We ran r²SCAN on the Cl_Cu + H_i defect complex in Cu in Fm-3m (supercell, N_sites = 108) (remark: not checked against measurements) and found that its E_bind for the most energetically favourable geometry found (positive if bound) is 0.099 eV.